Ti2MoZr6N3 (C2/m) (-3% uniaxial strain along [010]) was studied in DFT (r2SCAN) (remark: without LO-TO splitting), where its highest optical phonon frequency at Γ equals 665 1/cm.
Within r2SCAN+D3(BJ), TaTi₂S₅Se (P3m1) is found to have a formation energy of -1.33 eV per atom.
Hg₂MgZn₃S₆ (Cm) (under +6.75% shear between [001] and [010]) was studied in DFT (r2SCAN) (remark: without LO-TO splitting), where its highest optical phonon frequency at Γ equals 362 1/cm.
Within DFT (LDA), ScBiAl₂O₆ (R3) is found to have an electron effective mass of 0.56 m0.